Ac1 Cr4 Mn3 O12 (Im-3) was studied in r²SCAN+U, where its distance to the convex hull equals 0.0 meV atom⁻¹, its theoretical density equals 6.37 g/cm³ and its spin-orbit-corrected formation energy per atom equals -2.463 eV/atom.

Cu1 Hf1 S5 Sn2 (Cmc2_1) was studied in DFT (r2SCAN), where its (ρλ)_max (worst transport axis) equals 119 ×10⁻¹⁶ Ω m².

Ag2 Ni1 O4 Rh1 (P2/m) was studied in r²SCAN+U, where its G-modulus equals 38.2 GPa, its Young's modulus of elasticity equals 105 GPa, its ν equals 0.38, its theoretical density equals 7.46 g/cm³, its bulk modulus under hydrostatic loading equals 141 GPa and its universal elastic anisotropy index equals 4.6.

Within DFT (r2SCAN), Cr1 Ir6 Ni1 (P4/mmm) is found to have a total magnetic moment per atom of 0.10 μB/atom.

Ag3 Cl2 F6 Os1 (C2/m) was studied in DFT (r2SCAN), where its theoretical energy gap equals 1.10 eV.

Within r²SCAN+SOC, ScOBr (scandium oxide bromide) (Pmmn) is found to have a spin splitting of the valence band of 0.00 meV, a spin-splitting parameter α of the valence band of 0.00 eV Å, a conduction band spin-splitting energy of 0.00 meV and a CB spin-splitting coefficient α of 0.00 eV Å.

Within DFT (r2SCAN), Ga1 Ru2 V1 (P4/mmm) is found to have a first-neighbor distance r(Ru–V) of 2.57 Å and a first-neighbor distance r(Ru–Ga) of 2.61 Å.

Within DFT (r2SCAN), Au5 Cs7 O2 (Immm) is found to have an E(VB) − E(VB−1) of 0.13 eV.

Pd2 Pt1 Sn1 (F-43m) was studied in DFT (r2SCAN), where its CIELAB lightness equals 78, its a* equals 3, its CIE b* equals 11 and its C* equals 11.

Fe5 Lu1 P3 (Pnma) was studied in DFT (r2SCAN), where its max. atomic-sphere spin moment ms equals 2.88 μB, its average spin splitting in the highest 1 eV of occupied states equals 0.023 eV, its average spin splitting within 1 eV above the conduction band minimum equals 0.015 eV, its maximum current spin polarization equals 9 % and its altermagnetic stabilisation energy, min E_other − min EAM equals 11 meV per magnetic atom.

Within r²SCAN+U, SrCoPaO5 (C2/c) is found to have a number of 3d electrons per cobalt atom in filled states of 6.8, a band center ε_3d − E_VBM of occupied Co states of -4.41 eV, a number of 6d electrons per protactinium atom in filled states of 1.6, a band center ε_6d − E_VBM of occupied Pa states of -3.26 eV, a number of 5f electrons per protactinium atom in filled states of 1.5 and a band center ε_5f − E_VBM of occupied Pa states of -1.94 eV.

Within r²SCAN+rVV10, C10H11ClO4S (P21) is found to have a mean atomic volume of 9.9 Å3/atom.

Within hybrid DFT (HSE06), Al2 Mn1 O8 W1 (Cmmm) is found to have a theoretical Eg^dir of 2.32 eV and a theoretical band gap in the presence of spin-orbit coupling of 2.32 eV.

Ag1 Mg4 Pd1 Pt2 (R-3m) was studied in DFT (r2SCAN) (remark: metallic, and in good metals electrons carry most of the heat), where its bulk-to-shear modulus ratio equals 3.49, its longitudinal sound velocity vL equals 4.06 km/s, its transverse sound velocity equals 1.85 km/s, its average sound velocity equals 2.08 km/s, its T_Debye equals 246 K and its minimum lattice thermal conductivity κ_min equals 0.68 W m-1 K-1.

Experiment gives Cs2TlAgCl6 (Fm-3m) a band gap of 1.96 eV (double perovskite, direct, parity-forbidden transition). cubic Cs2TlAgCl6 was studied in hybrid DFT (HSE06), where its theoretical energy gap equals 0.67 eV.

Within DFT (r2SCAN), F6 Li1 Rb1 Se1 (P312) is found to have a Li quadrupolar coupling magnitude of 0.011 MHz, a highest Li NQR frequency of 0.005 MHz, a selenium electric field gradient (Vzz) of 0.093 ×10²¹ V/m², an EFG asymmetry parameter η at the Se site of 0.00, a fluorine electric field gradient (Vzz) of 12.6 ×10²¹ V/m² and an EFG asymmetry parameter η at the F site of 0.07.

Within DFT (r2SCAN), HfPt5Zn2 (I4/mmm) is found to have a K0 of 219 GPa.

La4 N5 Nb1 (I4) was studied in DFT (r2SCAN), where its interband contribution to ε2 at 0.5 eV equals 33, its interband contribution to ε2 at 0.75 eV equals 11, its interband contribution to ε2 at 1 eV equals 7.2, its interband contribution to ε2 at 1.25 eV equals 5.1, its interband contribution to ε2 at 1.5 eV equals 4.1 and its interband contribution to ε2 at 2 eV equals 1.7.

Within DFT (r2SCAN), Al4 Mg5 Pd4 (I4/m) is found to have an Al quadrupolar coupling magnitude of 9.26 MHz and a highest Al NQR frequency of 2.65 MHz.

Br2 Cl6 I3 Sb1 (P-1) was studied in r²SCAN+rVV10, where its density of states effective mass for electrons equals 3.9 m0, its 300 K effective density of conduction-band states NC equals 1.9e+20 cm⁻³, its energy separation between the two lowest conduction bands equals 0.53 eV, its effective mass of holes equals 3.0 m0, its DOS effective mass m*_DOS (holes) equals 5.5 m0 and its effective valence band density of states (300 K) equals 3.3e+20 cm⁻³.

Cu2 Nb1 Nd1 O8 Sr2 (I4/mcm) was studied in r²SCAN+U, where its mean atomic volume equals 12.7 Å3/atom.

Within DFT (r2SCAN), CoSbP (Pbca) is found to have a first-neighbor distance r(Co–P) of 2.19 Å and a first-neighbor distance r(Sb–P) of 2.55 Å.

O8 Pb1 Rb2 Zr3 (R3m) was studied in DFT (r2SCAN), where its effective mass of electrons in the (001) plane equals 2.8 m0 and its electron mass parallel to the c-axis equals 2.3 m0.

Within DFT (r2SCAN), Ag4 F7 Sc1 (C2/m) (remark: elastically unstable) is found to have a C46 of 8.2 GPa.